Simulation summary

compound  system  functional  remark  result
amorphous gallium zinc oxide with an atomic Ga:Zn ratio of 1:1  O atom (bonded to 1 Ga and 3 Zn at 1.82 to 2.06 Å), melt-quench model no. 8, without defects  HSE06 on r2SCAN geometries  such values missed their lab check; a learned potential made the glass  oxygen-17 quadrupolar coupling C_Q -3.36 MHz
In-Ga-Zn oxide (amorphous, 5:1:6 metal atomic ratio)  O atom (bonded to 1 In and 3 Zn at 1.96 to 2.22 Å), melt-quench model no. 7, without defects  HSE06 on r2SCAN geometries  such values missed their lab check; a learned potential made the glass  oxygen-17 quadrupolar coupling C_Q 2.14 MHz
amorphous gallium zinc oxide with an atomic Ga:Zn ratio of 1:5  O atom (bonded to 1 Ga and 2 Zn at 1.85 to 1.98 Å), melt-quench model no. 6, without defects  DFT-r2SCAN  such values missed their lab check; a learned potential made the glass  oxygen-17 quadrupolar coupling C_Q 4.15 MHz; EFG tensor asymmetry 0.12
amorphous In-Ga-Zn oxide (In:Ga:Zn = 2:1:3)  O atom (bonded to 2 Ga and 1 Zn at 1.83 to 2.14 Å), defect-free, quenched sample 3  HSE06 on r2SCAN geometries  such values missed their lab check; a learned potential made the glass  oxygen-17 quadrupolar coupling C_Q 3.44 MHz
amorphous indium zinc oxide with an atomic In:Zn ratio of 5:1  O atom (bonded to 4 In; 3.14 Å from the defect) at an O vacancy with one H 2.3 Å away (charge -1; as H on metal; the missing O was bonded to 1 In and 2 Zn; the metals nearest to the vacant site are Zn at 1.5 Å, Zn at 1.6 Å, In at 1.8 Å, In at 3.0 Å and In at 3.7 Å)  DFT-r2SCAN  such values missed their lab check; a learned potential made the glass; it may ionize in a larger cell; metals trap two of the electrons, and in HSE06 such forms are almost never as stable as charge +1  oxygen-17 quadrupolar coupling C_Q 2.01 MHz; EFG tensor asymmetry 0.66
amorphous gallium zinc oxide with an atomic Ga:Zn ratio of 1:2  O atom (bonded to 4 Zn; 3.72 Å from the defect) at an O vacancy with one H 3.9 Å away (charge -1; as H on metal; the missing O was bonded to 1 Ga and 3 Zn; the metals nearest to the vacant site are Zn at 1.5 Å, Zn at 1.6 Å, Zn at 1.8 Å, Zn at 2.0 Å and Zn at 3.3 Å)  DFT-r2SCAN  such values missed their lab check; a learned potential made the glass; metals trap two of the electrons, and in HSE06 such forms are almost never as stable as charge +1  oxygen-17 quadrupolar coupling C_Q -2.42 MHz; EFG tensor asymmetry 0.57
amorphous In-Zn oxide (In:Zn = 2:1)  O atom (bonded to 4 In; 3.95 Å from the defect) at interstitial H (charge +1; as a hydroxyl; nearest metals In at 2.6 Å, Zn at 2.6 Å, In at 2.7 Å, In at 2.7 Å and In at 3.0 Å)  HSE06 on r2SCAN geometries  such values missed their lab check; a learned potential made the glass; includes a lasting rearrangement of the glass  oxygen-17 quadrupolar coupling C_Q 2.85 MHz
amorphous indium zinc oxide with an atomic In:Zn ratio of 1:2  O atom (bonded to 1 In and 2 Zn; to 1 In and 3 Zn without the defect; 2.19 Å from the defect) at an O vacancy (charge 0; the missing O was bonded to 1 In and 3 Zn; nearest metals Zn at 1.7 Å, Zn at 1.8 Å, In at 2.2 Å, Zn at 2.7 Å and In at 3.0 Å)  HSE06 on r2SCAN geometries  such values missed their lab check; a learned potential made the glass; it may ionize in a larger cell; includes a lasting rearrangement of the glass  oxygen-17 quadrupolar coupling C_Q 4.18 MHz
amorphous indium gallium oxide with an atomic In:Ga ratio of 1:5  O atom (bonded to 3 Ga; 2.92 Å from the defect) at interstitial H (charge -1; as H on metal; nearest metals Ga at 1.5 Å, Ga at 2.7 Å, Ga at 2.9 Å, In at 3.2 Å and Ga at 3.3 Å)  LAK on r2SCAN geometries  such values missed their lab check; a learned potential made the glass; usually not the lowest form at this charge; includes a lasting rearrangement of the glass  oxygen-17 quadrupolar coupling C_Q 6.64 MHz
amorphous Ga2O3  O atom (bonded to 3 Ga; 3.63 Å from the defect) at an O vacancy holding two H (charge 0; as two H on metals; the missing O was bonded to 3 Ga; nearest metals Ga at 1.9 Å, Ga at 2.2 Å, Ga at 2.6 Å, Ga at 2.7 Å and Ga at 2.9 Å)  DFT-r2SCAN  such values missed their lab check; a learned potential made the glass  oxygen-17 quadrupolar coupling C_Q 5.39 MHz; EFG tensor asymmetry 0.18
In-Ga-Zn oxide (amorphous, 4:1:1 metal atomic ratio)  O atom (bonded to 2 In and 1 Ga; 3.95 Å from the defect) at an O vacancy with one H 4.1 Å away (charge -1; as H on metal; the missing O was bonded to 3 In and 1 Ga; the metals nearest to the vacant site are In at 1.6 Å, In at 1.7 Å, In at 2.5 Å, In at 3.3 Å and In at 3.4 Å)  HSE06 on r2SCAN geometries  such values missed their lab check; a learned potential made the glass; it may ionize in a larger cell; metals trap two of the electrons, and in HSE06 such forms are almost never as stable as charge +1  oxygen-17 quadrupolar coupling C_Q 4.54 MHz
amorphous In-Ga-Zn oxide (In:Ga:Zn = 1:3:2)  O atom (bonded to 2 Ga and 2 Zn; 3.56 Å from the defect) at interstitial H (charge -1; as a hydroxyl; nearest metals Zn at 2.7 Å, Ga at 2.7 Å, Ga at 2.9 Å, In at 2.9 Å and Ga at 3.2 Å)  DFT-r2SCAN  such values missed their lab check; a learned potential made the glass; metals trap two of the electrons, and in HSE06 such forms are almost never as stable as charge +1  oxygen-17 quadrupolar coupling C_Q -2.85 MHz; EFG tensor asymmetry 0.77
amorphous indium zinc oxide with an atomic In:Zn ratio of 1:3  O atom (bonded to 4 In at 2.11 to 2.24 Å), melt-quench model no. 6, without defects  HSE06 on r2SCAN geometries  such values missed their lab check; a learned potential made the glass  oxygen-17 quadrupolar coupling C_Q 2.36 MHz
In-Ga-Zn oxide (amorphous, 1:4:1 metal atomic ratio)  O atom (bonded to 3 Ga and 1 Zn; 2.82 Å from the defect) at an O vacancy holding two H (charge 0; as two H on metals; the missing O was bonded to 1 In, 1 Ga and 1 Zn; nearest metals Zn at 2.1 Å, Ga at 2.2 Å, In at 2.6 Å, Ga at 2.8 Å and Zn at 3.1 Å)  HSE06 on r2SCAN geometries  such values missed their lab check; a learned potential made the glass  oxygen-17 quadrupolar coupling C_Q 2.41 MHz
In-Ga-Zn oxide (amorphous, 2:1:2 metal atomic ratio)  O atom (bonded to 1 In and 3 Zn; 3.78 Å from the defect) at an O vacancy (charge +2; the missing O was bonded to 2 In, 1 Ga and 1 Zn; nearest metals Ga at 1.6 Å, Zn at 1.9 Å, In at 2.5 Å, In at 2.7 Å and In at 3.3 Å)  DFT-r2SCAN  such values missed their lab check; a learned potential made the glass; includes a lasting rearrangement of the glass  oxygen-17 quadrupolar coupling C_Q 1.91 MHz; EFG tensor asymmetry 0.71
amorphous In-Zn oxide (In:Zn = 1:5)  O atom (bonded to 4 Zn; 2.92 Å from the defect) at an O vacancy holding two H (charge +2; as one H on metal and a hydroxyl; the missing O was bonded to 4 Zn; nearest metals Zn at 1.9 Å, Zn at 2.0 Å, Zn at 2.2 Å, Zn at 2.4 Å and Zn at 2.7 Å)  DFT-r2SCAN  such values missed their lab check; a learned potential made the glass  oxygen-17 quadrupolar coupling C_Q 2.59 MHz; EFG tensor asymmetry 0.76
a-InGaZnO4  O atom (bonded to 1 Ga and 2 Zn; 3.73 Å from the defect) at an O vacancy with one H 2.3 Å away (charge -1; as H on metal; the missing O was bonded to 3 In and 1 Ga; the metals nearest to the vacant site are In at 1.9 Å, In at 1.9 Å, Ga at 2.1 Å, In at 2.6 Å and Ga at 3.6 Å)  LAK on r2SCAN geometries  such values missed their lab check; a learned potential made the glass; it may ionize in a larger cell; metals trap two of the electrons, and in HSE06 such forms are almost never as stable as charge +1  oxygen-17 quadrupolar coupling C_Q 2.69 MHz
amorphous indium zinc oxide with an atomic In:Zn ratio of 1:1  O atom (bonded to 1 In and 3 Zn at 1.93 to 2.19 Å), melt-quench model no. 5, without defects  DFT-r2SCAN  such values missed their lab check; a learned potential made the glass  oxygen-17 quadrupolar coupling C_Q 2.40 MHz; EFG tensor asymmetry 0.84
amorphous indium gallium oxide with an atomic In:Ga ratio of 1:1  O atom (bonded to 3 In and 1 Ga at 1.85 to 2.34 Å), melt-quench model no. 7, without defects  DFT-r2SCAN  such values missed their lab check; a learned potential made the glass  oxygen-17 quadrupolar coupling C_Q -2.60 MHz; EFG tensor asymmetry 0.73
In-Ga-Zn oxide (amorphous, 2:3:1 metal atomic ratio)  O atom (bonded to 2 In and 1 Ga; 2.93 Å from the defect) at an O vacancy holding two H (charge 0; as two H on metals; the missing O was bonded to 1 In and 2 Ga; nearest metals Ga at 2.0 Å, In at 2.1 Å, Ga at 2.5 Å, In at 3.0 Å and Ga at 3.4 Å)  HSE06 on r2SCAN geometries  such values missed their lab check; a learned potential made the glass  oxygen-17 quadrupolar coupling C_Q 5.15 MHz
amorphous In-Ga-Zn oxide (In:Ga:Zn = 1:2:1)  O atom (bonded to 1 In, 1 Ga and 1 Zn; 3.75 Å from the defect) at interstitial H (charge -1; as a hydroxyl; nearest metals Zn at 2.2 Å, Ga at 2.2 Å, In at 2.7 Å, Zn at 2.8 Å and Ga at 3.1 Å)  HSE06 on r2SCAN geometries  such values missed their lab check; a learned potential made the glass; metals trap two of the electrons, and in HSE06 such forms are almost never as stable as charge +1  oxygen-17 quadrupolar coupling C_Q 4.10 MHz
amorphous indium gallium oxide with an atomic In:Ga ratio of 1:2  O atom (bonded to 2 In and 1 Ga at 2.00 to 2.10 Å), melt-quench model no. 6, without defects  HSE06 on r2SCAN geometries  such values missed their lab check; a learned potential made the glass  oxygen-17 quadrupolar coupling C_Q -3.80 MHz
In-Ga-Zn oxide (amorphous, 3:2:1 metal atomic ratio)  O atom (bonded to 3 In and 1 Ga; 3.72 Å from the defect) at interstitial H (charge -1; as H on metal; nearest metals In at 1.8 Å, In at 2.2 Å, Zn at 2.8 Å, In at 3.2 Å and Ga at 3.4 Å)  HSE06 on r2SCAN geometries  such values missed their lab check; a learned potential made the glass; usually not the lowest form at this charge  oxygen-17 quadrupolar coupling C_Q 3.52 MHz
amorphous gallium zinc oxide with an atomic Ga:Zn ratio of 2:1  O atom (bonded to 3 Ga; 2.63 Å from the defect) at an O vacancy holding one H (charge -1; as H on metal; the missing O was bonded to 2 Ga and 2 Zn; nearest metals Ga at 1.8 Å, Zn at 2.1 Å, Zn at 2.1 Å, Ga at 2.4 Å and Ga at 3.3 Å)  DFT-r2SCAN  such values missed their lab check; a learned potential made the glass; metals trap two of the electrons; includes a lasting rearrangement of the glass  oxygen-17 quadrupolar coupling C_Q 6.09 MHz; EFG tensor asymmetry 0.08
amorphous In-Ga oxide (In:Ga = 2:1)  O atom (bonded to 1 In and 2 Ga; 3.23 Å from the defect) at an O vacancy holding two H (charge +2; as one H on metal and a hydroxyl; the missing O was bonded to 2 In and 2 Ga; nearest metals Ga at 1.8 Å, Ga at 1.9 Å, In at 2.7 Å, In at 3.2 Å and Ga at 3.5 Å)  DFT-r2SCAN  such values missed their lab check; a learned potential made the glass; includes a lasting rearrangement of the glass  oxygen-17 quadrupolar coupling C_Q 4.16 MHz; EFG tensor asymmetry 0.37
amorphous indium gallium oxide with an atomic In:Ga ratio of 3:1  O atom (bonded to 3 In and 1 Ga; 3.17 Å from the defect) at an O vacancy (charge +2; the missing O was bonded to 3 In; nearest metals In at 2.5 Å, In at 2.6 Å, In at 2.9 Å, Ga at 3.1 Å and In at 3.2 Å)  LAK on r2SCAN geometries  such values missed their lab check; a learned potential made the glass; includes a lasting rearrangement of the glass  oxygen-17 quadrupolar coupling C_Q 2.22 MHz
In-Ga-Zn oxide (amorphous, 3:1:2 metal atomic ratio)  O atom (bonded to 1 Ga and 3 Zn; 3.26 Å from the defect) at an O vacancy holding two H (charge 0; as two H on metals; the missing O was bonded to 2 In, 1 Ga and 1 Zn; nearest metals In at 2.0 Å, In at 2.2 Å, Ga at 2.3 Å, Zn at 2.8 Å and Ga at 3.3 Å)  HSE06 on r2SCAN geometries  such values missed their lab check; a learned potential made the glass; includes a lasting rearrangement of the glass  oxygen-17 quadrupolar coupling C_Q 1.58 MHz
In-Ga-Zn oxide (amorphous, 3:1:1 metal atomic ratio)  O atom (neighbours Zn at 1.88 Å (which has 4 O), In at 2.10 Å (5 O), In at 2.14 Å (6 O); 2.38 Å from the defect) at an O vacancy with one H 3.4 Å away (charge -1; as H on metal; the missing O was bonded to 2 In, 1 Ga and 1 Zn; the metals nearest to the vacant site are In at 1.9 Å, In at 1.9 Å, In at 2.5 Å, Zn at 2.5 Å and Ga at 3.3 Å)  DFT-r2SCAN  such values missed their lab check; a learned potential made the glass; metals trap two of the electrons, and in HSE06 such forms are almost never as stable as charge +1  oxygen-17 quadrupolar coupling C_Q 5.54 MHz; EFG tensor asymmetry 0.39